DFT results

Within rev-vdW-DF2, BiSbTe$_4$ in P$\bar{6}$m2 is found to have a lowest zone-center optical phonon frequency (negative if imaginary) of -28.26 cm⁻¹.
GeInSb$_3$S$_7$ in P3m1 was studied in optB86b-vdW, where its orientationally averaged effective hole mass (harmonic average) equals 0.805 m_0.
Pt$_4$GeSi in P$\bar{6}$m2 was studied in DFT (PBEsol), where its D$_{calc}$ equals 16.32 g/cc, its mean nearest-neighbour (NN) spacing equals 2.529 Å, its a equals 4.137 Å, its unit-cell parameter c equals 6.045 Å and its mean first-shell distance at the Pt site equals 2.806 Å.
Within DFT (PBE), Sc$_2$InAlO$_6$ in R3 is found to have an elastic stiffness constant C$_{33}$ of 251.7 GPa, an elastic stiffness constant C$_{44}$ of 80.84 GPa, a Poisson's ratio (Hill) of 0.291, a longitudinal sound speed in the polycrystalline material of 7.727 km/s, a transverse sound velocity v$_t$ of the polycrystalline aggregate of 4.193 km/s and a Debye temperature from elastic constants of 619.7 K.
MnNi$_3$ in P4/mmm was studied in DFT (r2SCAN) (remark: doubtful), where its electronic DOS in a window of about ±0.4 eV centered on the Fermi energy equals 1.159 states/eV per atom.
Within DFT (LDA), CsKMgS2 in P-4m2 is found to have an electron band mass of 0.69 m_0.
Co$_3$PtGeSi$_3$ in R3 (-0.75% biaxial strain in the (11-20) plane) was studied in PET-OMat-S (machine-learned potential), where its E(ε) − E(0) equals 1.330 meV/atom and its mean in-plane normal stress in the tension-positive convention equals -2.286 GPa.
LiCuO in I4/mmm was studied in DFT (PBE), where its calculated electronic band gap equals 1.45 eV.
Experimentally, Mo (Im-3m) has a C44 of 110 GPa (bcc, single crystal, 298 K), a Poisson's ratio of 0.3, a longitudinal speed of sound of 6250 m/s (bcc), a transverse speed of sound of 3347 m/s (direct shear wave propagation) and a Debye temperature of 459 K (b.c.c., 0 K). Within DFT (PBE), Mo in Im$\bar{3}$m is found to have an elastic stiffness constant C$_{44}$ of 99.56 GPa, a Poisson's ratio (Hill) of 0.304, a longitudinal sound speed in the polycrystalline material of 6.432 km/s, a transverse sound velocity v$_t$ of the polycrystalline aggregate of 3.410 km/s and a Debye temperature from elastic constants of 452.1 K.
TaMoN$_2$ in Imm2 was studied in WC (remark: doubtful: it includes the strain energy of another functional's geometry), where its formation energy equals -1.18 eV atom⁻¹.
Within HSE06@PBE, a sheet of Al2PBr is found to have a calculated smallest direct gap of 2.319 eV.
SnSi$_7$C$_8$ in Pm was studied in DFT (PBEsol), where its calculated electronic band gap equals 1.41 eV.
Within MACE-MPA-0 (machine-learned potential), ZrTaSi in Ima2 is found to have a lowest zone-center optical phonon frequency (negative if imaginary) of 69.41 cm⁻¹.
Co$_2$CrCGe in Cmcm was studied in DFT (PBE), where its total magnetic moment per atom equals 0.00 μ_B/atom.
Hf$_2$Si$_4$C$_5$ in R$\bar{3}$m (on the lattice of Ta2Si4C5) was studied in rev-vdW-DF2, where its calculated electronic band gap equals 0.00 eV.
LuInN2 in P4/mmm was studied in DFT (PBE), where its B$_0$ equals 166 GPa.